Calculated properties

We ran r2SCAN on Pt5Mg3Ge (P4/nmm, #129) and found that its formation enthalpy is -0.73 eV/atom.

We ran r2SCAN+rVV10 on Cd3Te2Br2 (P4_2/nmc, #137) and found that its formation enthalpy is -0.70 eV/atom.